First-principles data

Co₂BiAsO₆ in Cmcm; PBE+U; maximum site-projected spin moment: 2.720 μB
CuBS₂ in Amm2; PET-MAD-S 1.6 (machine-learned potential) (remark: doubtful: it includes the strain energy of another functional's geometry); enthalpy of formation: -0.3 eV/atom
PbGe₃ in P3m1; LDA; enthalpy of formation: 0.2 eV/atom
SrPbTi₂O₆ in I4mm; MACE-MPA-0 (machine-learned potential); enthalpy of formation: -2.9 eV/atom